Q: What does rMGGAC give for BaCdO2 (space group R-3m)?
A: The electron effective mass is 0.32 m_0.